Simulation summary

Task: estimate the r2SCAN+rVV10 result for SnTe2 (P-3m1).
Answer: bare intraband plasma frequency ħω_p 2.16 eV, lowest bare plasma energy over all polarisations 1.98 eV, position of the lowest plasmon resonance 15.72 eV, solar absorptance of an opaque sample 55 %, visible light transmission (VLT) through a 10 nm film 35 % and hyperbolic bandwidth 0.00 eV

Task: estimate the r2SCAN+rVV10 result for ICl3 (P-1).
Answer: B/G ratio 1.68, longitudinal acoustic velocity 2.61 km/s, transverse sound velocity 1.51 km/s, Debye sound velocity vD 1.67 km/s, Debye temperature (ΘD) 161 K and lower limit of lattice thermal conductivity 0.33 W/(m K)